Br2 Mg2 Te1 (R3m) was studied in r²SCAN with the gap of HSE06, with independent particles, where its imaginary refractive index k of the film at 193 nm equals 1.44 and its optical constant n of the film at a wavelength of 193 nm equals 2.67.
Within r²SCAN+rVV10 with the gap of HSE06, with independent particles, Ba2 O1 S1 (R$\bar{3}$m) is found to have an imaginary refractive index k of the film at 193 nm of 0.77 and an optical constant n of the film at a wavelength of 193 nm of 2.44.
Within r²SCAN, with independent particles, Ba1 Be4 Ir4 (P4$_2$/n) is found to have an imaginary refractive index k of the film at 193 nm of 1.61, an optical constant n of the film at a wavelength of 193 nm of 1.61 and a thickness giving an optical density (OD) of 3 at a wavelength of 193 nm of 67 nm.
Within r²SCAN, with independent particles, La5 Mg2 N6 (P6$_3$/mmc) is found to have an imaginary refractive index k of the film at 193 nm of 1.32 and an optical constant n of the film at a wavelength of 193 nm of 2.16.